Dissolved Na in HfC (Fm-3m) (rich limits set by the pure elements or spontaneous vacancies, ignoring other compounds) was studied in r2SCAN (remark: this method missed its lab check; this route is in doubt), where its equilibrium activation energy Q for diffusion via Hf vacancies in the Hf-rich limit, measured from its lowest-energy site equals 11.08 eV and its C-rich equilibrium activation enthalpy of diffusion via V_Hf, with its most stable site as the zero of energy equals 9.64 eV.